La2YAu3O6 (C2/m) / GGA-PBEsol / mean distance between the gold site and the 2 closest atoms: 1.994 Å